First-principles data

Compound; System; Functional; Remark; NQCC C_Q for ¹⁷O [MHz]; Quadrupole asymmetry parameter η
amorphous InGaZnO₄ quenched at 3 K/ps; O atom (bonded to 1 In and 3 Zn at 1.93 to 2.15 Å), defect-free, quenched sample 5; r2SCAN; "such values missed their lab check; a learned potential made the glass"; -2.96; 0.35